Simulation summary

monoclinic AlGa₃O₆ (space group Cm, No. 8) by PBE => cell volume per atom 10.8 Å³/atom
cubic BaO₃Ta (space group Pm-3m, No. 221) by PET-MAD-S 1.6 (machine-learned potential) => cell volume per atom 13.6 Å³/atom
rhombohedral Fe₂O₆PbTi (space group R3, No. 146) by PET-OMat-S (machine-learned potential) => cell volume per atom 11.9 Å³/atom
orthorhombic AuCuSn₈ (space group C222, No. 21) by PBE => cell volume per atom 25.5 Å³/atom
cubic C₄Hf₃Nb (space group Pm-3m, No. 221) by PBE => cell volume per atom 12.2 Å³/atom
orthorhombic MoO₆W (space group Pmm2, No. 25), at 10 GPa by PET-MAD-S 1.6 (machine-learned potential) => cell volume per atom 13.1 Å³/atom
orthorhombic AgFeMnO₄ (space group Pnma, No. 62) by PBE+U => cell volume per atom 11.8 Å³/atom
monoclinic GeHg₄S₆ (space group Cc, No. 9) by rSCAN => cell volume per atom 24.4 Å³/atom